Crystal & Space group & Theory & Result \\
\hline
PbF2 (plumbous fluoride) & P-3m1 & r2SCAN+rVV10 & lowest optical vibration at Γ 81 cm⁻¹; highest vibration at Γ, with the longitudinal shift 361 cm⁻¹; least principal static permittivity 11.28 \\
Li2GeTe2 & P-3m1 & r2SCAN+rVV10 & lowest optical vibration at Γ -69 cm⁻¹; highest vibration at Γ, with the longitudinal shift 357 cm⁻¹ \\
AgGeBr3 & R3c & r2SCAN+rVV10 & lowest optical vibration at Γ 26 cm⁻¹; highest vibration at Γ, with the longitudinal shift 203 cm⁻¹; mean frequency of the polar vibrations 40 cm⁻¹ \\
scandium zirconium oxide Sc2ZrO5 & P-1 & r2SCAN & lowest optical vibration at Γ 110 cm⁻¹; mean frequency of the polar vibrations 226 cm⁻¹ \\
TiNF (titanium nitride fluoride) & Pmmn & r2SCAN+rVV10 & lowest optical vibration at Γ 116 cm⁻¹; highest vibration at Γ, with the longitudinal shift 789 cm⁻¹; mean frequency of the polar vibrations 124 cm⁻¹ \\
ordered In0.5Ga0.5S & P-1 & r2SCAN+rVV10 & lowest optical vibration at Γ 65 cm⁻¹; highest vibration at Γ, with the longitudinal shift 338 cm⁻¹ \\
potassium lithium beryllium fluoride K2Li2Be3F10 & P21212 & r2SCAN+rVV10 & lowest optical vibration at Γ 51 cm⁻¹; highest vibration at Γ, with the longitudinal shift 982 cm⁻¹ \\
MgIn2Se4 (magnesium indium selenide) & I-4 & r2SCAN+rVV10 & lowest optical vibration at Γ 67 cm⁻¹; highest vibration at Γ, with the longitudinal shift 311 cm⁻¹ \\
rhombohedral beta-cuprous thiocyanate & - & r2SCAN+D4 & lowest optical vibration at Γ 120 cm⁻¹; highest vibration at Γ, with the longitudinal shift 2212 cm⁻¹ \\
Na6CdTe4 & P-42m & r2SCAN+rVV10 & lowest optical vibration at Γ 49 cm⁻¹; highest vibration at Γ, with the longitudinal shift 209 cm⁻¹; mean frequency of the polar vibrations 113 cm⁻¹ \\
bismuth rhenium oxide Bi4Re2O13 & P21 & r2SCAN+rVV10 & lowest optical vibration at Γ 27 cm⁻¹; highest vibration at Γ, with the longitudinal shift 992 cm⁻¹; least principal static permittivity 11.99 \\
potassium gold selenide KAuSe2 & P4/mbm & r2SCAN+rVV10 & lowest optical vibration at Γ 24 cm⁻¹; highest vibration at Γ, with the longitudinal shift 242 cm⁻¹ \\
K2SeS2 & Cmc21 & r2SCAN+rVV10 & lowest optical vibration at Γ 71 cm⁻¹; highest vibration at Γ, with the longitudinal shift 378 cm⁻¹ \\
Bi3SbTe2Se4 & R3m & r2SCAN+rVV10 & lowest optical vibration at Γ 16 cm⁻¹; highest vibration at Γ, with the longitudinal shift 183 cm⁻¹; mean frequency of the polar vibrations 45 cm⁻¹ \\
rubidium niobium telluride Rb3NbTe4 & Pnma & r2SCAN+rVV10 & lowest optical vibration at Γ 20 cm⁻¹; highest vibration at Γ, with the longitudinal shift 275 cm⁻¹ \\
sodium gold phosphide NaAu2P & I41/amd & r2SCAN+rVV10 & lowest optical vibration at Γ 12 cm⁻¹; highest vibration at Γ, with the longitudinal shift 384 cm⁻¹ \\
NbS2ICl & P-1 & r2SCAN+rVV10 & lowest optical vibration at Γ 66 cm⁻¹; highest vibration at Γ, with the longitudinal shift 591 cm⁻¹ \\
sodium bismuth zinc telluride NaBiZn2Te4 & P-3m1 & r2SCAN+rVV10 & lowest optical vibration at Γ 15 cm⁻¹; highest vibration at Γ, with the longitudinal shift 202 cm⁻¹; mean frequency of the polar vibrations 22 cm⁻¹ \\
technetium iron phosphide Tc2FeP4 & C2/m & PBEsol & lowest optical vibration at Γ 196 cm⁻¹; highest vibration at Γ, without the longitudinal shift 430 cm⁻¹; root-mean-square frequency of the vibrations 289 cm⁻¹ \\
barium lanthanum selenide BaLa2Se4 & I-42d & r2SCAN+rVV10 & lowest optical vibration at Γ 71 cm⁻¹; highest vibration at Γ, with the longitudinal shift 210 cm⁻¹ \\
cubic perovskite potassium zinc trifluoride & - & r2SCAN+rVV10 & lowest optical vibration at Γ 137 cm⁻¹; highest vibration at Γ, with the longitudinal shift 512 cm⁻¹ \\
Tl2S & P31m & r2SCAN+rVV10 & lowest optical vibration at Γ 7 cm⁻¹; highest vibration at Γ, with the longitudinal shift 227 cm⁻¹ \\
BaHPO3 & R3m & r2SCAN+rVV10 & lowest optical vibration at Γ -30 cm⁻¹; highest vibration at Γ, with the longitudinal shift 2651 cm⁻¹ \\
RbPt2Se3 & R-3m & r2SCAN+rVV10 & lowest optical vibration at Γ 44 cm⁻¹; highest vibration at Γ, with the longitudinal shift 232 cm⁻¹ \\